Task: estimate the r²SCAN+rVV10 result for the reaction O-SiHMe(OEt)* + O3 → O-SiMe(OEt)(OOOH)* (oxidant's insertion; following O-H* + SiHMe(OEt)2 → O-SiHMe(OEt)* + EtOH; the grafted Si is bonded to one O of the surface) on SiO2(101) surface (α-cristobalite) bearing 4.9 OH/nm² as single silanols (lateral cell area of 1.63 nm²) (remark: not checked against measurements; one determinant describes ozone poorly).
Answer: surface reaction barrier from the adsorbed reactant, E_act 0.28 eV, apparent activation energy (TS relative to the separated reactants) -0.05 eV, reverse barrier 3.83 eV and maximum uphill energy along the reaction pathway, from any state to any later one 0.28 eV